## monoclinic Ag₃In₂BiO₆ [C2/m]
r2SCAN meta-GGA results
calculated energy gap: 2.1 eV

## hexagonal La₅Sn₃ [P6₃/mcm], gallium replacing tin (GaSn), doped with 8.33% gallium
r2SCAN meta-GGA results
density of states within about 0.4 eV of the Fermi energy: 0.902 states/eV per atom

## orthorhombic GeSi₅(100) [Imm2], film thickness: 3.9 Å, termination: H
LAK results
ionisation energy: 5.3 eV

## alpha-germanium monosulfide
DFT-LDA results
ΔE_f: -0.4 eV per atom
experimental value: formation enthalpy -69 kJ/mol (orthorhombic)